DFT results

r²SCAN predicts that the neutral Au_Sr defect in AuSr2Sb [P4/mmm] (32-atom cell, μi = μi(pure element)) has an energy of formation of 2.67 eV.

GGA-PBEsol predicts that a neutral Mo vacancy in NbMoNi2Al4 [P-4m2] (32-atom cell) has a mean density of states in a window of roughly ±0.4 eV centred on EF of 0.828 states/eV per atom.